[optB86b-vdW] (SF3)(BF4) (P213): formation enthalpy = -2.26 eV/atom [experiment: (SF3)(BF4) (phase not stated): formation enthalpy -2025 kJ/mol (298 K)]
[r2SCAN] Ru7Pa4As6 (Im-3m): formation enthalpy = -0.81 eV/atom
[r2SCAN] K2SnSi3As6 (C2/c): formation enthalpy = -0.32 eV/atom
[r2SCAN+D4] CuTe (P-3m1): formation enthalpy = -0.05 eV/atom [experiment: CuTe (Pmmn): formation enthalpy -6 kcal/mol (298 K)]
[r2SCAN+U] zircon-type neodymium chromate(V): formation enthalpy = -2.75 eV/atom
[r2SCAN+rVV10] SiP (silicon monophosphide) (P6_3/mmc): formation enthalpy = -0.17 eV/atom [experiment: SiP (Cmc21): formation enthalpy -61.9 kJ/mol (298 K)]
[r2SCAN+U] Mg5CuO6 (C2): formation enthalpy = -2.66 eV/atom
[r2SCAN] PbRh3Ge2 (P6/mmm): formation enthalpy = -0.39 eV/atom
[HSEsol] AgInTe2 (silver indium ditelluride) (I-42d): formation enthalpy = -0.38 eV/atom [experiment: formation enthalpy -123 kJ/mol]
[r2SCAN] ZnAgSiTe3 (P2_1/c): formation enthalpy = -0.23 eV/atom
[r2SCAN+rVV10] Bi2In4S9 (P21/m): formation enthalpy = -0.67 eV/atom
[r2SCAN+U] UNiBa2O6 (Fm-3m): formation enthalpy = -3.03 eV/atom